Sc3Zr2Zn intermetallic (P4/mmm) | r2SCAN | modulus of rigidity: 40.4 GPa | Young's modulus E: 102 GPa | Poisson's coefficient ν: 0.26 | density ρ: 4.81 g/cm3 | bulk modulus under hydrostatic loading: 71.7 GPa | universal anisotropy index A^U: 0.45
PtS2 (R-3m) | r2SCAN+rVV10 | modulus of rigidity: 26.4 GPa | Young's modulus E: 66.9 GPa | Poisson's coefficient ν: 0.27 | density ρ: 7.23 g/cm3 | bulk modulus under hydrostatic loading: 32.8 GPa | universal anisotropy index A^U: 6.9; vs experiment: PtS2 (P-3m1): density 7.85 g/cm³ (300 K)
WAl5 intermetallic (P6_322) | r2SCAN | modulus of rigidity: 111 GPa | Young's modulus E: 264 GPa | Poisson's coefficient ν: 0.19 | density ρ: 5.84 g/cm3 | bulk modulus under hydrostatic loading: 140 GPa | universal anisotropy index A^U: 0.04; vs experiment: WAl5 (δ, hexagonal MoAl5-type): density 5.71 g/cm³ (X-ray)
BaIn7 intermetallic (P4/mmm) | r2SCAN | modulus of rigidity: 13.6 GPa | Young's modulus E: 36.6 GPa | Poisson's coefficient ν: 0.35 | density ρ: 6.56 g/cm3 | bulk modulus under hydrostatic loading: 40.3 GPa | universal anisotropy index A^U: 3.4
URhIn5 (P4/mmm) | r2SCAN | modulus of rigidity: 46.3 GPa | Young's modulus E: 117 GPa | Poisson's coefficient ν: 0.27 | density ρ: 9.39 g/cm3 | bulk modulus under hydrostatic loading: 83.1 GPa | universal anisotropy index A^U: 0.03
CuNi2Co3S8 (copper nickel cobalt sulfide) (R3m) | r2SCAN | modulus of rigidity: 50.1 GPa | Young's modulus E: 131 GPa | Poisson's coefficient ν: 0.30 | density ρ: 4.93 g/cm3 | bulk modulus under hydrostatic loading: 111 GPa | universal anisotropy index A^U: 0.00
CrBe12 intermetallic (I4/mmm) | r2SCAN | modulus of rigidity: 149 GPa | Young's modulus E: 316 GPa | Poisson's coefficient ν: 0.06 | density ρ: 2.47 g/cm3 | bulk modulus under hydrostatic loading: 120 GPa | universal anisotropy index A^U: 0.07; vs experiment: density 2.437 g/cm³ (X-ray density)
Sr2Rh2Zn intermetallic (Immm) | r2SCAN | modulus of rigidity: 26.3 GPa | Young's modulus E: 69.8 GPa | Poisson's coefficient ν: 0.33 | density ρ: 6.61 g/cm3 | bulk modulus under hydrostatic loading: 66.2 GPa | universal anisotropy index A^U: 0.74
C11H9ClN2O2 (P-1) | r2SCAN+rVV10 | modulus of rigidity: 5.4 GPa | Young's modulus E: 14.2 GPa | Poisson's coefficient ν: 0.32 | density ρ: 1.55 g/cm3 | bulk modulus under hydrostatic loading: 11.6 GPa | universal anisotropy index A^U: 9.4
La2Ni2Ga intermetallic (C2/c) | r2SCAN | modulus of rigidity: 26.7 GPa | Young's modulus E: 71.9 GPa | Poisson's coefficient ν: 0.34 | density ρ: 7.55 g/cm3 | bulk modulus under hydrostatic loading: 76.5 GPa | universal anisotropy index A^U: 0.22
La4N2Te3 (Pnma) | r2SCAN+rVV10 | modulus of rigidity: 25.2 GPa | Young's modulus E: 65.3 GPa | Poisson's coefficient ν: 0.30 | density ρ: 6.24 g/cm3 | bulk modulus under hydrostatic loading: 53.7 GPa | universal anisotropy index A^U: 0.20
CrMo2Se2S4 (R3m) | r2SCAN+rVV10 | modulus of rigidity: 33.0 GPa | Young's modulus E: 81.4 GPa | Poisson's coefficient ν: 0.23 | density ρ: 5.24 g/cm3 | bulk modulus under hydrostatic loading: 37.3 GPa | universal anisotropy index A^U: 5.0
Sr2Al2O5 (Ima2) | r2SCAN | modulus of rigidity: 63.7 GPa | Young's modulus E: 166 GPa | Poisson's coefficient ν: 0.30 | density ρ: 4.59 g/cm3 | bulk modulus under hydrostatic loading: 139 GPa | universal anisotropy index A^U: 1.0
Mn3P (Cmcm) | r2SCAN | modulus of rigidity: 87.8 GPa | Young's modulus E: 205 GPa | Poisson's coefficient ν: 0.17 | density ρ: 6.30 g/cm3 | bulk modulus under hydrostatic loading: 102 GPa | universal anisotropy index A^U: 0.22; vs experiment: Mn3P (I-4): density 6.753 g/cm³ (X-ray)
Sc2Pt3In (P-3m1) | r2SCAN | modulus of rigidity: 34.4 GPa | Young's modulus E: 95.8 GPa | Poisson's coefficient ν: 0.40 | density ρ: 12.4 g/cm3 | bulk modulus under hydrostatic loading: 152 GPa | universal anisotropy index A^U: 3.5
Zr4Rh (I4/m) | r2SCAN | modulus of rigidity: 42.7 GPa | Young's modulus E: 114 GPa | Poisson's coefficient ν: 0.33 | density ρ: 7.48 g/cm3 | bulk modulus under hydrostatic loading: 113 GPa | universal anisotropy index A^U: 0.30
CrSnIrO6 (chromium tin iridium oxide) (P4_2nm) | r2SCAN+U | modulus of rigidity: 107 GPa | Young's modulus E: 278 GPa | Poisson's coefficient ν: 0.30 | density ρ: 7.76 g/cm3 | bulk modulus under hydrostatic loading: 226 GPa | universal anisotropy index A^U: 1.8
RhPt4Cu3 intermetallic (I4/mmm) | r2SCAN | modulus of rigidity: 80.9 GPa | Young's modulus E: 217 GPa | Poisson's coefficient ν: 0.34 | density ρ: 16.2 g/cm3 | bulk modulus under hydrostatic loading: 229 GPa | universal anisotropy index A^U: 0.71
MgRhIr2 intermetallic (Imm2) | r2SCAN | modulus of rigidity: 121 GPa | Young's modulus E: 312 GPa | Poisson's coefficient ν: 0.29 | density ρ: 14.9 g/cm3 | bulk modulus under hydrostatic loading: 250 GPa | universal anisotropy index A^U: 0.31
C6H20I4N2O2Pb (P2_1/c) | r2SCAN+rVV10 | modulus of rigidity: 7.1 GPa | Young's modulus E: 18.7 GPa | Poisson's coefficient ν: 0.32 | density ρ: 3.28 g/cm3 | bulk modulus under hydrostatic loading: 16.6 GPa | universal anisotropy index A^U: 0.57
ZrZn12 (I4/mmm) | r2SCAN | modulus of rigidity: 62.2 GPa | Young's modulus E: 156 GPa | Poisson's coefficient ν: 0.26 | density ρ: 7.68 g/cm3 | bulk modulus under hydrostatic loading: 106 GPa | universal anisotropy index A^U: 0.44
Sc2SbSe (P4/mmm) | r2SCAN | modulus of rigidity: 47.4 GPa | Young's modulus E: 118 GPa | Poisson's coefficient ν: 0.24 | density ρ: 5.23 g/cm3 | bulk modulus under hydrostatic loading: 76.9 GPa | universal anisotropy index A^U: 0.87
Hf2Pt9Al intermetallic (P4/mmm) | r2SCAN | modulus of rigidity: 103 GPa | Young's modulus E: 271 GPa | Poisson's coefficient ν: 0.32 | density ρ: 18.9 g/cm3 | bulk modulus under hydrostatic loading: 248 GPa | universal anisotropy index A^U: 0.43
LaAlSi2 (lanthanum aluminum silicide) (P-3m1) | r2SCAN | modulus of rigidity: 41.1 GPa | Young's modulus E: 105 GPa | Poisson's coefficient ν: 0.28 | density ρ: 4.24 g/cm3 | bulk modulus under hydrostatic loading: 78.8 GPa | universal anisotropy index A^U: 0.71